{"formula": "clean (110) surface of RuAl", "case": "surface Ru atom (bonded to 6 Al and 4 Ru, and to C of the adsorbate; 0.1 Å above the adsorbate-free surface's top heavy atom) beside intact adsorbed Mo(CO)6, θ = 1.00 nm⁻²", "xc": "RPBE ΔSCF on r2SCAN+rVV10 geometries", "remark": "its lab check passed, but had no case like this; its calibration, in a metal, may not carry over; at best metastable, as a reacted form is lower", "core-level Ru 3d5/2 binding energy (from the Fermi level, calibrated to one measured line) [eV]": 279.21}
{"formula": "Ru(0001)-p(2×2)-O (θ = 1/4, hcp sites)", "case": "surface Ru atom (bonded to O and 9 Ru, and to Cl of the adsorbate; 1.1 Å below the adsorbate-free surface's top heavy atom; one of 4 alike) beside reacted PCl3 (split into ClP (on O and Ru) and 2 × Cl (on Ru)), θ = 0.99 nm⁻²", "xc": "r2SCAN ΔSCF on r2SCAN+rVV10 geometries", "remark": "its lab check passed, but had no case like this; other products may be lower", "core-level Ru 3d5/2 binding energy (from the Fermi level, calibrated to one measured line) [eV]": 280.12, "core-level Ru 3d5/2 binding-energy shift (relative to the substrate's own line) [eV]": 0.13, "initial-state part of the Ru 3d5/2 shift (relative to the substrate's own line) [eV]": 0.20, "final-state (screening) part of the Ru 3d5/2 shift (relative to the substrate's own line) [eV]": -0.07}